Computed values

Within r²SCAN, Al10 Nb1 Ru2 Ta1 Ti2 (I4/mmm) is found to have a D_calc of 5.716 g/cm3, a mean nearest-neighbor separation of 2.690 angstrom, an a of 5.387 angstrom, a lattice constant c of 16.85 angstrom, an average distance from Ta to its 12 nearest neighbors of 2.822 angstrom and an average distance from Nb to its 12 nearest neighbors of 2.826 angstrom.
Ge1 O4 Ti1 (I4_1/a) was studied in HSE06, where its D_calc equals 5.445 g/cm3, its mean nearest-neighbor separation equals 1.802 angstrom, its a equals 4.675 angstrom, its lattice constant c equals 10.30 angstrom and its average distance from Ti to its 8 nearest neighbors equals 2.101 angstrom.
Within GGA-PBEsol, K1 Li1 Nb2 O6 (R3) is found to have a D_calc of 4.390 g/cm3, a mean nearest-neighbor separation of 1.982 angstrom, an a of 5.548 angstrom, a lattice constant c of 13.96 angstrom, an average distance from Li to its 6 nearest neighbors of 2.363 angstrom and an average distance from K to its 6 nearest neighbors of 2.691 angstrom.
O5 Sb1 Ta1 (Pmc2_1) was studied in GGA-PBEsol (remark: doubtful: a reported test of magnetic order or of stability may not show what is said of it), where its D_calc equals 6.588 g/cm3.
Ca4 Cu1 Ni1 (Pmn2_1) was studied in r²SCAN, where its D_calc equals 2.632 g/cm3, its mean nearest-neighbor separation equals 2.771 angstrom, its a equals 4.074 angstrom, its b lattice parameter equals 6.026 angstrom, its lattice constant c equals 14.52 angstrom and its average distance from Ni to its 2 nearest neighbors equals 2.415 angstrom.
Li3AgHg2Si2Se8 (P1) was studied in GGA-PBEsol, where its D_calc equals 5.244 g/cm3, its mean nearest-neighbor separation equals 2.387 angstrom, its a equals 6.745 angstrom, its b lattice parameter equals 7.126 angstrom, its lattice constant c equals 8.024 angstrom and its average distance from Li to its 4 nearest neighbors equals 2.521 angstrom.
Within GGA-PBEsol, Ge1 O8 Si1 Sn2 (C2) is found to have a D_calc of 4.081 g/cm3, a mean nearest-neighbor separation of 1.741 angstrom, an a of 7.039 angstrom, a b lattice parameter of 7.028 angstrom, a lattice constant c of 7.668 angstrom and an interaxial angle β in the conventional cell of 90.37 deg.
Within r²SCAN, Ta4 W5 (I4/mmm) is found to have a D_calc of 18.10 g/cm3, a mean nearest-neighbor separation of 2.761 angstrom, an a of 9.689 angstrom, a lattice constant c of 3.212 angstrom and an average distance from Ta to its 8 nearest neighbors of 2.809 angstrom.
Within r²SCAN, Mg1 Sc2 Si1 Sn1 (Pmc2_1) is found to have a D_calc of 4.134 g/cm3, a mean nearest-neighbor separation of 2.728 angstrom, an a of 4.075 angstrom, a b lattice parameter of 7.177 angstrom, a lattice constant c of 7.170 angstrom and an average distance from Sn to its 9 nearest neighbors of 2.926 angstrom.
Po1 Te1 Y2 (P4/mmm) was studied in r²SCAN, where its D_calc equals 6.991 g/cm3, its mean nearest-neighbor separation equals 3.126 angstrom, its average distance from Po to its 6 nearest neighbors equals 3.126 angstrom and its average distance from Te to its 6 nearest neighbors equals 3.126 angstrom.
Within r²SCAN, Bi1 Hf1 O6 Sr2 (C2/m) is found to have a D_calc of 7.468 g/cm3, a mean nearest-neighbor separation of 2.171 angstrom, an a of 10.18 angstrom, a b lattice parameter of 5.917 angstrom, a lattice constant c of 5.948 angstrom and an interaxial angle β in the conventional cell of 125.2 deg.
Cu1 Fe1 Pd8 Pt1 (Cm) was studied in r²SCAN, where its D_calc equals 12.12 g/cm3, its mean nearest-neighbor separation equals 2.657 angstrom, its a equals 13.87 angstrom, its b lattice parameter equals 3.903 angstrom, its lattice constant c equals 6.149 angstrom and its interaxial angle β in the conventional cell equals 106.2 deg.